DFT results

[PBEsol] Cu2SiSTeSe in P21 (remark: doubtful: two programs disagree under PBEsol): conduction-band effective mass = 0.48 m0
[LDA] YLa₂K₃Te₆ in C2/m (remark: doubtful): conduction-band effective mass = 0.45 m0